Simulation summary

trigonal Ca3As2 (calcium arsenide) in P-3m1, No. 164 by r2SCAN+rVV10 and r2SCAN => ⟨ħω_LO⟩ 28 meV
monoclinic As2P in C2/m, No. 12, evaluated at temperature T = 600 K by r2SCAN+rVV10 => median phonon MFP for thermal transport 30 nm, median v_g (heat carriers) 2.3 km/s, median relaxation time of heat-carrying phonons 11 ps
orthorhombic CdBeS2 in Pna21, No. 33, evaluated at temperature T = 600 K by r2SCAN => phonon frequency at 50% of cumulative κ_lat (grain size 100 nm) 48 1/cm, phonon frequency at 90% of cumulative κ_lat (grain size 100 nm) 210 1/cm
cristobalite-like GeSe2 in I-42d by r2SCAN+rVV10 => mean Ge on-site force constant 215 N/m, mean Se on-site force constant 125 N/m
monoclinic ordered Sr0.5Ca0.5N in C2/m, No. 12 by r2SCAN and HSE06 => highest LO frequency of the IR-active modes 480 1/cm
orthorhombic Ca2Ga2O5 in Ima2, No. 46 by r2SCAN => Raman shift Δν̃ of the most intense peak 718 1/cm, percent area of the most intense Raman band 33, absolute Raman scattering efficiency of the strongest line 41 ×10⁻⁹ per cm per sr, total Raman scattering efficiency 130 ×10⁻⁹ per cm per sr, directionally averaged high-frequency permittivity 3.62
wurtzite indium phosphide, n-type conduction by HSE06 with spin–orbit coupling => thermopower at 900 K for a doping level of 1e+18 cm⁻³ -349 μV/K, thermopower at 900 K for a doping level of 1e+19 cm⁻³ -172 μV/K, thermopower at 900 K for a doping level of 1e+20 cm⁻³ -102 μV/K
monoclinic Sr4BiO7 in P21, No. 4, evaluated at temperature T = 300 K by r2SCAN => phonon frequency at 50% of cumulative κ_lat (grain size 100 nm) 45 1/cm, phonon frequency at 90% of cumulative κ_lat (grain size 100 nm) 133 1/cm